First-principles data

| compound | symmetry | system | theory | remark | result |
|---|---|---|---|---|---|
| 4H-SiC | P63mc | Ca on Si's site, 4H polytype, quasi-cubic (k) Si site, charge -2, no free-carrier scattering, 1e20 defects/cm³, averaged over directions | PBEsol (partly with r2SCAN force constants) + T-matrix and Boltzmann transport | the same calculation in r2SCAN missed its lab check on dopants that give free carriers; from a small supercell, whose images affect the defect strongly | κ_lat at room temperature with the defects modeled as pure mass disorder 369 W/m-K |
| wurtzite AlN | P63mc | Si on N's site, charge -1, no free-carrier scattering, 1e20 defects/cm³ | r2SCAN + T-matrix and Boltzmann transport | this method missed its lab check on dopants that give free carriers; the defect's scattering is probably a little low; the change in the bonds probably reaches beyond the atoms calculated | in-plane (⊥ c) lattice thermal conductivity at room temperature 147 W/m-K; lattice contribution to the thermal conductivity in the c direction at room temperature 143 W/m-K |